r2SCAN run on Sr3Mg3Al8 (Immm, orthorhombic) finished: volume-specific absorption cross-section σ_abs/V of a small sphere in H₂O (400–700 nm) = 11 μm²/μm³, volume-specific absorption cross-section σ_abs/V of a small sphere in H₂O (700–1350 nm) = 4.2 μm²/μm³
r2SCAN run on Sc4SiTe (C2/c, monoclinic) finished: V_zz(Si) = 4.69 ×10²¹ V/m², silicon electric field gradient (EFG) asymmetry parameter = 0.03, V_zz(Te) = -7.90 ×10²¹ V/m², tellurium electric field gradient (EFG) asymmetry parameter = 0.59